Calculated properties

Q: What does r2SCAN give for Ca3MgAu3 (Cmcm)?
A: The enthalpy of formation is -0.74 eV per atom.